Calculations on Zn3CdSn2O8 (space group Pm) with DFT-PBEsol yield a K0 of 145 GPa.
With DFT-PBEsol, we obtain for a (1 0 0)-oriented TiNbO4 surface (space group Cmmm) (6.6 Å thick) a mean nearest-neighbour distance of 1.896 Å, a z_max − z_min of the slab's atomic positions of 6.225 Å and a closest atom–atom distance of 1.808 Å.
Calculations on HfZr3Ge2Si6 (space group C2) with DFT-PBE yield a density of states within about 0.4 eV of the Fermi energy of 0.328 states/eV per atom.
Calculations on a V_Se (q = 0) center (next to 1 Bi and 2 Sb) in a sheet of BiSbSeTe2 (simulation box of 20 atoms) with HSE06@PBE (remark: doubtful) yield an ionization potential (IP) of 4.89 eV.
With DFT-PBEsol, we obtain for a Sn_In center (next to 3 As and 1 Sb) in CuPt-ordered In2AsSb (space group R3m) (substituted fraction x = 1/14) a density of states within about 0.4 eV of the Fermi energy of 0.117 states/eV per atom.
With DFT-PBEsol, we obtain for Ti3O2 (space group R-3c) (remark: doubtful) a density of states within about 0.2 eV of the Fermi energy of 0.317 states/eV per atom.
With DFT-PBE, we obtain for the (110) surface of SiO2 (space group I-4) (6.3 Å film) a surface energy per unit area of 1.57 J m-2. Experimentally, SiO2 (amorphous) has a mean surface energy of 0.26 J/m² (296 K, total surface energy (enthalpy), heat of solution).
With MACE-MPA-0 (machine-learned potential), we obtain for NbHfV2O8 (space group C222) a volume per atom of 12.9 Å3/atom.
With PBEsol+D3, we obtain for BiInSe3 (space group P21/m) (remark: doubtful: it includes the strain energy of another functional's geometry) an E_f of -0.44 eV per atom.
Calculations on AlB3N4 (space group P-43m) with PBE+D3(BJ) yield a mixing enthalpy with respect to F-43m BN and F-43m AlN of 291.6 meV/atom.
Calculations on a (11-20)-oriented Cd2SeTe surface (space group R3m) (9.1 Å thick) with DFT-PBEsol yield an ionization potential (IP) of 5.53 eV.
Calculations on a V_Nb (q = 0) center in TaNbC2 (space group R-3m) (vs. pure elements, 28 atoms/cell) with MACE-MPA-0 (machine-learned potential) yield an E_form of 4.02 eV.
With MACE-MPA-0 (machine-learned potential), we obtain for Fe3Ni2 (space group C2/m) a Hill-averaged shear modulus GH of 46.27 GPa and a modulus of elasticity (Hill average) of 128.0 GPa. Experimentally, Fe0.60Ni0.40 (alloy, Fm-3m) has a shear modulus of 72 GPa (paramagnetic-state modulus).
Calculations on a (10-10)-oriented film of InN (indium(III) nitride) (~12 Å thick, outermost In replaced by B) with DFT-PBEsol yield a conduction band minimum below the vacuum level of 5.42 eV.
With DFT-PBEsol, we obtain for a (1 1 0)-oriented B1 yttrium mononitride surface (5.1 Å thick) a surface energy per unit area of 2.69 J m-2.
With DFT (LDA), we obtain for a (100)-oriented film of NbWGe2Si2 (film thickness ~12 Å, plane indexed on the ordered lattice, Pt replacing the outermost Ge atoms) a calculated band gap of 0.00 eV.
Calculations on Cd3Hg3S3TeSe2 (space group P31m) with Stillinger-Weber (force field) yield a volume per atom of 27.3 Å3/atom.
Calculations on a V_Te (q = 0) center in trigonal tellurium (simulation box of 27 atoms) with PBE+D3(BJ) yield an average outward movement of the atoms coordinating the defect site of -0.217 Å and a largest displacement magnitude among host-lattice atoms of 0.226 Å.
With MACE-MPA-0 (machine-learned potential), we obtain for Fe3Pt6NiAg2 (space group C2/m) a volume per atom of 14.8 Å3/atom.
Calculations on an I_Te center (next to 3 Ga) in In3GaTe2Se2 (space group P3m1) (substituted fraction x = 1/8) with PET-OMat-S+D3(BJ) (machine-learned potential) yield an energy of substitution of 0.01 eV.
Calculations on an In_Bi center (site 2 of 3) in gamma-platinum dibismuthide (substituted fraction x = 1/18) with WC (remark: doubtful: it includes the strain energy of another functional's geometry) yield an energy of substitution of 0.04 eV.
With DFT-PBE, we obtain for the (10-10) surface of C14 TaCo2 (space group P63/mmc) (8.3 Å film) a net spin moment of 0.17 μB/atom.
With DFT-PBEsol, we obtain for Y substituting for Zr (site 2 of 2) in HfZr3O8 (space group I-42m) (16.7% Y) (remark: doubtful) a cell spin magnetic moment of 0.344 Bohr magnetons and a largest local spin magnetic moment μ_spin of 0.045 Bohr magnetons.
Calculations on a (10-10)-oriented W2Mo surface (space group P-3m1) (7.7 Å thick) with DFT-PBEsol yield a mean nearest-neighbour distance of 2.572 Å, a z_max − z_min of the slab's atomic positions of 6.068 Å and a closest atom–atom distance of 2.538 Å.